We ran r2SCAN+rVV10 on Fm-3m Ir(110) on Fddd Sc2S3(001) (remark: this method failed a lab check: work of separation) and found that its work of separation (WoS) is 2.09 J/m².
We ran r2SCAN+rVV10 on a Na3OCl(110) (Pm-3m)/SnO2(110) (P42/mnm) stack, lattice match 2 and found that its work of separation (WoS) is 0.659 J/m², its shortest interatomic distance across the interface is 2.25 Å and its dipole-induced potential shift at the interface is -2.53 eV.
When Al3Mn on an a-ZrO2 substrate is calculated with r2SCAN with HSE06 band edges (remark: a learned potential made the glass; doubtful), the p-type barrier height is 4.23 eV.
When a V2C(110) (Pbcn)/ErMg(100) (Pm-3m) stack is calculated with r2SCAN+rVV10, the work of separation (WoS) is 3.55 J/m², the shortest interatomic distance across the interface is 2.38 Å and the CPD is 0.154 eV.